Computed values

Formula  Space group  Method  Remark  E_onset (direct absorption, α = 1/μm) [eV]  Calculated absorption onset relative to the band gap [eV]  E_onset (direct absorption, α = 10/μm) [eV]  Direct-transition absorption coefficient α(589 nm) [per μm]  Ideal PCE at 0.5 μm absorber thickness (direct transitions only) [%]
monoclinic Cs₃H₃P₂O₈  Cm  r2SCAN shifted to the HSE06 gap  -  7.75  1.19  8.34  0.00  0.0
LiAsF6  R-3  r2SCAN shifted to the HSE06 gap  -  8.74  0.36  8.96  0.00  0.0
K2(N3)I  P4/mbm  r2SCAN shifted to the HSE06 gap + spin-orbit coupling  -  5.13  0.17  5.73  0.00  0.0
orthorhombic FeCsF₄  Pmma  r2SCAN+U shifted to the HSE06 gap  -  5.09  0.21  5.72  0.00  0.0
tetragonal ZnEuCl₄  I4₁/a  r2SCAN+rVV10 shifted to the HSE06 gap  -  3.45  0.11  4.91  0.00  1.5
trigonal K₂PaP₂O₈  P3̄  r2SCAN shifted to the HSE06 gap  -  5.08  1.73  5.32  0.00  0.2
trigonal PdNaRbF₆  P312  r2SCAN shifted to the HSE06 gap  -  4.76  0.05  6.46  0.00  0.0
monoclinic MoLiP₂O₇  P2₁  r2SCAN+U shifted to the HSE06 gap  -  4.51  0.65  6.40  0.00  0.0
YBiBr6  C2  r2SCAN+rVV10 shifted to the HSE06 gap  -  4.43  0.04  4.52  0.00  0.0
triclinic C₁₄H₁₅FN₂O₂S  P1̄  r2SCAN+rVV10 shifted to the HSE06 gap  -  3.98  0.05  3.98  0.00  0.0
orthorhombic CaAgK₂Br₅  Cmc2₁  r2SCAN+rVV10 shifted to the HSE06 gap  -  4.18  0.10  5.96  0.00  0.0
Tb5As2O10Cl  C2/m  r2SCAN shifted to the HSE06 gap  4f levels left out  4.53  0.16  4.61  0.00  0.0
trigonal HfZnCl₆  P3̄1c  r2SCAN+rVV10 shifted to the HSE06 gap  -  5.16  0.05  5.32  0.00  0.0
tetragonal TlRb₄F₅  I4  r2SCAN shifted to the HSE06 gap  -  5.91  0.14  5.91  0.00  0.0
CsDyGeBr6  P312  r2SCAN+rVV10 shifted to the HSE06 gap  4f levels left out  4.47  0.02  4.51  0.00  0.0
orthorhombic Sn₂BaF₁₁  Cmmm  r2SCAN shifted to the HSE06 gap  -  4.95  0.54  6.18  0.00  0.0